DFT results

[DD-r2SCAN] HfZrO4 (Pc), Ge on Hf's site, net spin 0 μB at charge 0 and 1 μB at charge -1 (remark: one charge is never the lowest (negative U)): ΔQ (0/-1) = 4.89 amu^½ Å, maximum atomic displacement between charge states 0 and -1 = 0.66 angstrom
[HSE] alpha-aluminium oxide (R-3c, No. 167), Hg-for-Al substitution, N↑ − N↓ equivalent to 1 μB at q = 0 and 0 μB at q = -1: ΔQ (0/-1) = 4.07 amu^½ Å, maximum atomic displacement between charge states 0 and -1 = 0.26 angstrom
[r²SCAN] InGaZnO₄ (indium gallium zinc oxide) (P2/m, No. 10), O–O defect pair (Oᵢ–Oᵢ), ordered cations, spin moment of 0 μB in the +2 charge state and 1 μB in the +1 charge state, with the +2 state in a metastable geometry (remark: a lower electronic state was found; one charge is never the lowest (negative U); the pair isn't bound at some charges; one charge would lose its carrier to a band): ΔQ (+2/+1) = 0.97 amu^½ Å, maximum atomic displacement between charge states +2 and +1 = 0.08 angstrom
[r²SCAN] 4H-carborundum (P6₃mc, No. 186), vacancy–Sc defect pair (V_Si–Sc_Si), Si h site and Si k site, spin polarization 2 μB at q=-1, 3 μB at q=-2, metastable atomic arrangement at q=-1 (remark: the same atoms are lower as another defect; may be a broken-symmetry spin state; the spin is unsure; the pair isn't bound at some charges): ΔQ (-1/-2) = 0.65 amu^½ Å, maximum atomic displacement between charge states -1 and -2 = 0.10 angstrom
[HSE] bixbyite indium sesquioxide, vacancy–Ga defect pair (V_In–Ga_In), 6-fold O-coordinated In site (mean distance 2.19 Å) and 6-fold O-coordinated In site (mean distance 2.19 Å), total magnetic moment 1 μB for q = -2 and 0 μB for q = -3, metastable configuration for q = -3 (remark: one charge is never the lowest (negative U)): ΔQ (-2/-3) = 3.36 amu^½ Å, maximum atomic displacement between charge states -2 and -3 = 0.21 angstrom
[DD-r2SCAN] diamond cubic Si (Fd-3m), interstitial F next to interstitial O, net spin 1 μB at charge 0 and 0 μB at charge -1, in a metastable form at charge 0 (remark: one charge is never the lowest (negative U)): ΔQ (0/-1) = 1.99 amu^½ Å, maximum atomic displacement between charge states 0 and -1 = 0.21 angstrom
[HSE] oxygen vacancy near the a-ZrO₂/a-Al₂O₃ interface, distance to interface 1 = 0.1 Å, in a-Al₂O₃, nearest neighbors 2 × Al, 1 × Zr (remark: one site in one model; includes a wider rearrangement of the stack; not converged with the cell's size; a lower structure may be missing; this method missed its lab check; includes rebonding): ΔQ (+2/0) = 20.8 amu^½ Å
[HISS] wurtzite AlN (P63mc), Mn on Al's site, net spin 2 μB at charge +2 and 3 μB at charge +1: ΔQ (+2/+1) = 1.12 amu^½ Å, maximum atomic displacement between charge states +2 and +1 = 0.15 angstrom